Crystal & Space group & Case & Method & Result & experiment \\
\hline
rocksalt magnesium selenide & - & - & PET-OMAD-S (machine-learned potential) & polycrystalline shear modulus in the Voigt-Reuss-Hill approximation 42.32 GPa; modulus of elasticity (Hill average) 103.8 GPa; C11 124.7 GPa; C12 32.38 GPa; C44 39.93 GPa; VRH Poisson's ratio 0.226 & - \\
cubic GaAl3As4 & P-43m, #215 & - & PBEsol & polycrystalline shear modulus in the Voigt-Reuss-Hill approximation 40.05 GPa; modulus of elasticity (Hill average) 101.2 GPa; C11 107.7 GPa; C12 53.25 GPa; C44 51.87 GPa & - \\
rhombohedral ScAlN2 & R3m, #160 & uniaxial strain ε = -0.5% along [1-100] & PBEsol & polycrystalline shear modulus in the Voigt-Reuss-Hill approximation 55.81 GPa; modulus of elasticity (Hill average) 150.7 GPa; strain energy 0.212 meV per atom; longitudinal stress in uniaxial tension (+) or compression (−) -1.024 GPa; VRH Poisson's ratio 0.350 & - \\
rhombohedral InBNSb & R3m, #160 & - & MACE-MPA-0 (machine-learned potential) & polycrystalline shear modulus in the Voigt-Reuss-Hill approximation 22.06 GPa; modulus of elasticity (Hill average) 59.12 GPa; C11 88.77 GPa; C12 44.07 GPa; C13 41.95 GPa; C33 125.9 GPa & - \\
L12 scandium trialuminide & - & - & PET-OMAD-S (machine-learned potential) & polycrystalline shear modulus in the Voigt-Reuss-Hill approximation 62.10 GPa; modulus of elasticity (Hill average) 149.1 GPa; C11 158.5 GPa; C12 44.96 GPa; C44 65.93 GPa; VRH Poisson's ratio 0.200 & shear modulus 68 GPa (L1_2, 298 K), Young's modulus 166 GPa (L1_2, 298 K), Poisson's ratio 0.22 (L1_2, 298 K) \\
tetragonal In3As2Sb & I-4m2, #119 & - & PET-OMAD-S (machine-learned potential) & polycrystalline shear modulus in the Voigt-Reuss-Hill approximation 21.82 GPa; modulus of elasticity (Hill average) 56.83 GPa; C11 82.54 GPa; C12 23.11 GPa; C13 38.70 GPa; C33 65.63 GPa & - \\
cubic SnSi7 & P-43m, #215 & - & PET-OMAD-S (machine-learned potential) & polycrystalline shear modulus in the Voigt-Reuss-Hill approximation 41.33 GPa; modulus of elasticity (Hill average) 105.7 GPa; maximum zone-centre vibrational frequency of the computational cell 476.2 cm-1; mixing energy relative to Sn and Si in the Fd-3m structure 69.53 meV per atom; VRH Poisson's ratio 0.279; Vickers hardness H_V from an empirical formula 6.240 GPa & - \\
zincblende aluminum monophosphide & F-43m, #216 & - & PBEsol & polycrystalline shear modulus in the Voigt-Reuss-Hill approximation 46.04 GPa; modulus of elasticity (Hill average) 117.4 GPa; C11 128.4 GPa; C12 66.20 GPa; C44 59.86 GPa; maximum zone-centre vibrational frequency of the computational cell 435.1 cm-1 & - \\
zincblende zinc monosulfide & - & - & Stillinger-Weber (force field) & polycrystalline shear modulus in the Voigt-Reuss-Hill approximation 21.84 GPa; modulus of elasticity (Hill average) 60.00 GPa; C11 104.6 GPa; C12 66.19 GPa; C44 23.82 GPa; VRH Poisson's ratio 0.373 & shear modulus 31.2 GPa (β), Young's modulus 75 GPa (zincblende), C11 107 GPa (cubic), C12 65.3 GPa (zincblende, 300 K), C44 46 GPa (cubic), Poisson's ratio 0.29 (sphalerite, CVD material) \\
rhombohedral ZnSiN2 (zinc silicon nitride) & R-3m, #166 & biaxially strained by +1% in the (11-20) plane & PBEsol & polycrystalline shear modulus in the Voigt-Reuss-Hill approximation 113.5 GPa; modulus of elasticity (Hill average) 293.3 GPa; strain energy 2.568 meV per atom; mean biaxial stress (tension positive) 5.583 GPa; VRH Poisson's ratio 0.292 & - \\
hexagonal WMo3N4 & P-6m2, #187 & - & MACE-MPA-0 (machine-learned potential) & polycrystalline shear modulus in the Voigt-Reuss-Hill approximation 210.5 GPa; modulus of elasticity (Hill average) 542.7 GPa; C11 693.8 GPa; C12 308.3 GPa; C13 249.2 GPa; C33 870.8 GPa & - \\
tetragonal LaOs2Si2 & I4/mmm, #139 & - & PET-OMAD-S (machine-learned potential) & polycrystalline shear modulus in the Voigt-Reuss-Hill approximation 76.52 GPa; modulus of elasticity (Hill average) 193.7 GPa; C11 247.9 GPa; C12 100.8 GPa; C13 94.00 GPa; C33 182.6 GPa & - \\
rhombohedral Ga2PAs & R-3m, #166 & - & GFN1-xTB (tight binding) & polycrystalline shear modulus in the Voigt-Reuss-Hill approximation 29.12 GPa; modulus of elasticity (Hill average) 77.28 GPa; C11 112.6 GPa; C12 53.99 GPa; C13 57.87 GPa; C33 104.8 GPa & - \\
scheelite-type lead tungsten oxide & - & - & PBEsol & polycrystalline shear modulus in the Voigt-Reuss-Hill approximation 25.11 GPa; modulus of elasticity (Hill average) 67.74 GPa; C11 114.8 GPa; C12 72.45 GPa; C13 52.75 GPa; C33 95.15 GPa & - \\
tetragonal RhCuAl4 & I422, #97 & - & PBEsol & polycrystalline shear modulus in the Voigt-Reuss-Hill approximation 37.27 GPa; modulus of elasticity (Hill average) 101.8 GPa; C11 165.3 GPa; C12 134.2 GPa; C13 81.68 GPa; C33 213.0 GPa & - \\
orthorhombic ScIn2AlN4 & Cmmm, #65 & - & LDA & polycrystalline shear modulus in the Voigt-Reuss-Hill approximation 123.8 GPa; modulus of elasticity (Hill average) 312.1 GPa; VRH Poisson's ratio 0.260; longitudinal sound velocity v_l (polycrystalline) 7.504 km s⁻¹; speed of sound (shear waves, polycrystal) 4.272 km s⁻¹ & - \\
orthorhombic RuOsAl4 & Cmmm, #65 & - & PET-OMAD-S (machine-learned potential) & polycrystalline shear modulus in the Voigt-Reuss-Hill approximation 111.3 GPa; modulus of elasticity (Hill average) 275.6 GPa; maximum zone-centre vibrational frequency of the computational cell 436.9 cm-1; alloy formation enthalpy from the I4/mmm parent compounds OsAl2 and RuAl2 -0.274 meV per atom; VRH Poisson's ratio 0.238; longitudinal sound velocity v_l (polycrystalline) 6.341 km s⁻¹ & - \\
tetragonal SnSi5 & I-4m2, #119 & - & LDA & polycrystalline shear modulus in the Voigt-Reuss-Hill approximation 55.67 GPa; modulus of elasticity (Hill average) 137.1 GPa; C11 167.2 GPa; C12 32.47 GPa; C13 56.59 GPa & - \\
cubic Nb7Au & Im-3m, #229 & - & GFN1-xTB (tight binding) & polycrystalline shear modulus in the Voigt-Reuss-Hill approximation 49.17 GPa; modulus of elasticity (Hill average) 130.1 GPa; C11 152.6 GPa; C12 107.7 GPa; C44 82.54 GPa; maximum zone-centre vibrational frequency of the computational cell 207.8 cm-1 & - \\
cubic Sn4Te3Se & Pm-3m, #221 & - & PBEsol & polycrystalline shear modulus in the Voigt-Reuss-Hill approximation 28.74 GPa; modulus of elasticity (Hill average) 72.27 GPa; maximum zone-centre vibrational frequency of the computational cell 97.80 cm-1; VRH Poisson's ratio 0.258; longitudinal sound velocity v_l (polycrystalline) 3.674 km s⁻¹; speed of sound (shear waves, polycrystal) 2.100 km s⁻¹ & - \\
antiperovskite Sc3InC & Pm-3m, #221 & - & PET-OMAD-S (machine-learned potential) & polycrystalline shear modulus in the Voigt-Reuss-Hill approximation 80.35 GPa; modulus of elasticity (Hill average) 189.9 GPa; C11 212.2 GPa; C12 43.02 GPa; C44 77.66 GPa; VRH Poisson's ratio 0.182 & - \\
cubic K3AgCl4 & Pm-3m, #221 & - & PET-OMAD-S (machine-learned potential) & polycrystalline shear modulus in the Voigt-Reuss-Hill approximation 11.11 GPa; modulus of elasticity (Hill average) 29.29 GPa; maximum zone-centre vibrational frequency of the computational cell 191.1 cm-1; VRH Poisson's ratio 0.318; longitudinal sound velocity v_l (polycrystalline) 3.857 km s⁻¹; speed of sound (shear waves, polycrystal) 1.992 km s⁻¹ & - \\
tetragonal BInN2 & I-42d, #122 & - & PET-OMAD-S (machine-learned potential) & polycrystalline shear modulus in the Voigt-Reuss-Hill approximation 120.4 GPa; modulus of elasticity (Hill average) 305.9 GPa; C11 409.2 GPa; C12 132.2 GPa; C13 181.2 GPa; C33 237.8 GPa & - \\
PtS & P42/mmc & -3% biaxial strain in the (001) plane & PBEsol & polycrystalline shear modulus in the Voigt-Reuss-Hill approximation 32.33 GPa; modulus of elasticity (Hill average) 91.04 GPa; C11 219.6 GPa; C12 81.48 GPa; C13 162.0 GPa & - \\
monoclinic zirconium(IV) oxide & - & at a pressure of 6 GPa & PBEsol & polycrystalline shear modulus in the Voigt-Reuss-Hill approximation 97.12 GPa; modulus of elasticity (Hill average) 245.3 GPa; VRH Poisson's ratio 0.263; longitudinal sound velocity v_l (polycrystalline) 7.033 km s⁻¹; speed of sound (shear waves, polycrystal) 3.991 km s⁻¹ & ZrO2 (baddeleyite, P21/c) at ambient pressure: shear modulus 97 GPa; ZrO2 (monoclinic, P21/c) at ambient pressure: Poisson's ratio 0.3 (ceramic); ZrO2 (phase not stated) at ambient pressure: longitudinal speed of sound 7020 m/s (ceramic, sample density 5.70 g/cm3), transverse speed of sound 3660 m/s (ceramic, sample density 5.70 g/cm3); ZrO2 (α, P21/c) at ambient pressure: Young's modulus 253 GPa \\
graphite (C) & P63/mmc & at 2 GPa & rev-vdW-DF2 & polycrystalline shear modulus in the Voigt-Reuss-Hill approximation 127.4 GPa; modulus of elasticity (Hill average) 308.9 GPa; C11 1121 GPa; C12 197.9 GPa; C13 -3.68 GPa; C33 65.12 GPa & C (graphite, P63/mmc) at ambient pressure: shear modulus 9.7 GPa (polycrystal, 298 K, isotropic graphite, extrapolated to zero porosity), Young's modulus 980 GPa (single crystal, whisker, tensile along its axis), C11 1060 GPa (298 K, highly ordered pyrolytic graphite, in air), C12 180 GPa (single crystal, 293 K), C13 15 GPa (298 K, highly ordered pyrolytic graphite, in air), C33 37.1 GPa (neutron) \\
cubic CaMg3S4 & Pm-3m, #221 & - & PBEsol & polycrystalline shear modulus in the Voigt-Reuss-Hill approximation 49.35 GPa; modulus of elasticity (Hill average) 120.8 GPa; maximum zone-centre vibrational frequency of the computational cell 359.1 cm-1; alloy formation enthalpy from the Fm-3m parent compounds CaS and MgS 59.55 meV per atom; VRH Poisson's ratio 0.223; longitudinal sound velocity v_l (polycrystalline) 7.212 km s⁻¹ & - \\
tetragonal Ti2RuAl & P4/mmm, #123 & - & SevenNet-l3i5 (machine-learned potential) & polycrystalline shear modulus in the Voigt-Reuss-Hill approximation 25.62 GPa; modulus of elasticity (Hill average) 72.87 GPa; C11 192.2 GPa; C12 147.9 GPa; C13 142.0 GPa; C33 168.0 GPa & - \\
orthorhombic TiMo3 & Cmmm, #65 & - & PET-MAD-S 1.6 (machine-learned potential) & polycrystalline shear modulus in the Voigt-Reuss-Hill approximation 76.78 GPa; modulus of elasticity (Hill average) 199.9 GPa; VRH Poisson's ratio 0.302; longitudinal sound velocity v_l (polycrystalline) 5.545 km s⁻¹; speed of sound (shear waves, polycrystal) 2.955 km s⁻¹; θ_D from elastic constants 391.3 K & - \\
tetragonal CaRh2Ge2 & I4/mmm, #139 & - & PET-OMAD-S (machine-learned potential) & polycrystalline shear modulus in the Voigt-Reuss-Hill approximation 52.62 GPa; modulus of elasticity (Hill average) 136.1 GPa; C11 177.0 GPa; C12 82.74 GPa; C13 76.34 GPa; C33 161.3 GPa & - \\
rhombohedral AgAuSn & R3m, #160 & - & PET-MAD-S 1.6 (machine-learned potential) & polycrystalline shear modulus in the Voigt-Reuss-Hill approximation 15.44 GPa; modulus of elasticity (Hill average) 43.31 GPa; C11 79.01 GPa; C12 60.43 GPa; C13 82.76 GPa; C33 136.2 GPa & - \\
hexagonal Cu3Ni & P-6m2, #187 & - & PET-OMAD-S (machine-learned potential) & polycrystalline shear modulus in the Voigt-Reuss-Hill approximation 61.66 GPa; modulus of elasticity (Hill average) 164.8 GPa; C11 261.9 GPa; C12 143.5 GPa; C13 98.97 GPa; C33 302.2 GPa & - \\